First-principles data

| compound | symmetry | case | theory | remark | result |
|---|---|---|---|---|---|
| [ZrF(H$_{2}$O)$_{7}$]³⁺(aq) + F⁻(aq) ⇌ [ZrF$_{2}$(H$_{2}$O)$_{6}$]²⁺(aq) + H$_{2}$O | - | - | r2SCAN-D4/SMD//B3LYP-D4 with 12 explicit outer waters | the same calculation in ωB97M-V/SMD missed its lab check; the method's mean absolute error on like measurements is 1.9 log units | binding constant expressed as log10 K at 25 °C 8.4 |
| Si | Fd-3m, cubic | sheared along [-1-12] on (111), cell otherwise free to relax | PBEsol | past the first instability in r2SCAN | true stress in shear at 24.5% strain 10.7 GPa; true stress in shear at 25.4% strain 10.4 GPa; true stress in shear at 26.2% strain 9.89 GPa; true stress in shear at 28% strain 8.63 GPa |
| bare amorphous InGaZnO$_{4}$ substrate | - | N atom (in C6H15InN; bonded to 3 C and In) of reacted (3-dimethylaminopropyl)dimethylindium (split into C6H15InN (on O) and CH3 (on In)), areal coverage of 0.86 per square nanometer | r2SCAN ΔSCF on r2SCAN+rVV10 geometries | its lab check passed, but had no case like this; one small patch, and a learned potential made the glass; other products may be lower | nitrogen 1s ionisation energy referred to the adsorbate-free surface's vacuum level after calibration against a single measured line 405.75 eV |
| the gas-phase reaction BF3(PMe3) → BF3 + PMe3 | - | - | r2SCAN-D4//PBE0-D3(BJ) | this method missed its lab check | bond dissociation enthalpy at 298 K 74.8 kJ/mol |
| Co-rich antiphase boundary on (1 1 1) with displacement vector 1/2[1 0 0] in fluorite CoSi2 | - | - | r2SCAN | not checked against measurements | antiphase boundary (APB) energy in equilibrium with elemental Si 0.436 J/m² |
| the gas-phase abstraction Ru(PhEt)(chd) + H → Ru(cyclo[C(CHCH3)CHCHCHCHCH])(chd) + H2 | - | PhEt: ethylbenzene, chd: 1,3-cyclohexadiene | transition-state theory with Eckart tunneling on PW6B95-D3(BJ)//ωB97X-D3(BJ) | not checked against measurements | log10 of the bimolecular rate constant in cm³/(molecule·s) at 100 °C (high-pressure limit) -13.1; log10 of the bimolecular rate constant in cm³/(molecule·s) at 200 °C (high-pressure limit) -12.7; log10 of the bimolecular rate constant in cm³/(molecule·s) at 300 °C (high-pressure limit) -12.3; log10 of the bimolecular rate constant in cm³/(molecule·s) at 400 °C (high-pressure limit) -12.1 |
| pristine RuAl (110) facet | - | O atom (in C2H5O; bonded to C, and to Al and Ru of the surface) of reacted Si(OEt)4 (split into C6H15O3Si (on Al and Ru) and C2H5O (on Al and Ru)), areal coverage of 1.00 per square nanometer | RPBE ΔSCF on r2SCAN+rVV10 geometries | not checked against measurements; other products may be lower | core-level O 1s binding-energy shift (relative to O bonded to C and Si in gaseous Si(OEt)4, after adding the adsorbate-free surface's work function) -1.70 eV |
| substrate-free ZrO$_{2}$ film with a thickness of 8 cation layers, cut parallel to the (011) plane of the polar Pca21 crystal | - | polar axis: c, cell area: 38 Å², positive face: N replaces O, negative face: H⁺ added, 1 of each per cell | r2SCAN+rVV10 | not checked against measurements | average cation Bader charge in cation layer 1 (counted from the positive polar surface) 2.54 e; average cation Bader charge in cation layer 2 (counted from the positive polar surface) 2.62 e; average cation Bader charge in cation layer 3 (counted from the positive polar surface) 2.66 e; average cation Bader charge in cation layer 4 (counted from the positive polar surface) 2.67 e; average cation Bader charge in cation layer 5 (counted from the positive polar surface) 2.68 e; average cation Bader charge in cation layer 6 (counted from the positive polar surface) 2.68 e |
| a-TiO$_{2}$ with an OH site density of 4.1 sites/nm² | - | reaction O-H* + MoCl5 → O-MoCl4* + HCl at a full inhibitor layer of butylphosphonic acid (bound by BuPO3H2 + OH* → PC4H10O3* + H2O; 3.4 per nm²), 1.46 nm² periodic slab, gas held at 10 Pa | transition-state theory on r2SCAN+rVV10 | not checked against measurements; from a constrained structure, not a true saddle; one patch of a glass that a learned potential made; with estimated vibrations | log₁₀ of the Arrhenius prefactor for the surface reaction starting from the adsorbed state, in s⁻¹, at 400 °C 11.2; log10 of the rate constant from the adsorbed state in s⁻¹ at 400 °C -9.1 |
| clean TiSi$_{2}$(001) with the C54 structure | - | reaction Hacac → acac* + H* (by O-H scission; Hacac = acetylacetone (enol)), 1.57 nm² periodic slab model | r2SCAN+rVV10 | this method missed its lab check on barriers; other bonds change too; the slab has a lower form | reaction barrier from the adsorbed state 0.89 eV; E$_{TS}$ relative to the separated reactants -1.56 eV |
| single O-for-Ir substitution 0.6 Å under the terminating Si plane of IrSi(011) | - | c > a > b cell setting, O does not stay on the site when relaxed | rev-vdW-DF2 | - | vertical offset of O above the highest atoms of the clean substrate 0.89 angstrom; off-centre displacement of the oxygen atom 1.63 angstrom; O–Si nearest-neighbour distance 1.72 angstrom; Bader charge on O -1.55 e; maximum host-atom displacement 0.96 angstrom |
| the reaction cyclo[CCH2CH2CH(O)CHCH2CH2CH]* → cyclo[CCH(O)CH2CH2CCHCH2CH2]* + H* on Ru(0001) | - | - | RPBE//rev-vdW-DF2 | not checked against measurements | reaction energy E$_{rxn}$, non-interacting separate adsorbates -0.10 eV |